Calculated properties

Task: estimate the B2GP-PLYP-D3(BJ)//ωB97X-D3(BJ) result for gaseous CdBr2 (name: cadmium dibromide).
Answer: IP_vert 10.59 eV

Q: What does CCSD(T)//ωB97X-D3(BJ) give for gaseous AlH2(OMe) (name: dihydrido(methoxo)aluminium) (remark: not checked against measurements)?
A: The IP_vert is 10.82 eV, the adiabatic ionisation energy is 10.01 eV, the adiabatic electron affinity (AEA) is 0.12 eV and the vertical detachment energy of the anion is 0.87 eV.

Q: What does B2GP-PLYP-D3(BJ)//ωB97X-D3(BJ) give for gaseous WO2(OH) (name: hydroxodioxotungsten) (remark: not checked against measurements)?
A: The IP_vert is 9.50 eV, the adiabatic ionisation energy is 8.91 eV, the electron affinity (vertical) is 1.90 eV, the adiabatic electron affinity (AEA) is 2.11 eV and the vertical detachment energy of the anion is 2.23 eV.

Task: estimate the ωB97M-V//ωB97X-D3(BJ) result for gaseous RhOF2 (name: difluorooxorhodium) (remark: not checked against measurements).
Answer: IP_vert 11.68 eV and adiabatic electron affinity (AEA) 3.28 eV

Task: estimate the ωB97M-V//ωB97X-D3(BJ) result for gaseous HfH2Cl (name: chlorodihydridohafnium) (remark: not checked against measurements).
Answer: IP_vert 7.89 eV, adiabatic ionisation energy 7.40 eV and electron affinity (vertical) 0.68 eV

Q: What does PBE0-D3(BJ)//ωB97X-D3(BJ) give for gaseous CuHCl (name: chlorohydridocopper) (remark: not checked against measurements)?
A: The IP_vert is 10.78 eV and the adiabatic ionization potential with rearrangement of the cation is 7.40 eV.

Task: estimate the r²SCAN-D4//ωB97X-D3(BJ) result for gaseous SiHMeCl2 (name: dichloro(methyl)silane) (remark: not checked against measurements).
Answer: IP_vert 10.62 eV and adiabatic ionisation energy 10.28 eV

Task: estimate the PBE0-D3(BJ)//ωB97X-D3(BJ) result for gaseous SnO(OH)2 (name: dihydroxooxotin) (remark: not checked against measurements).
Answer: IP_vert 9.94 eV, adiabatic ionisation energy 9.52 eV, electron affinity (vertical) 1.00 eV, adiabatic electron affinity (AEA) 2.19 eV and vertical detachment energy of the anion 3.21 eV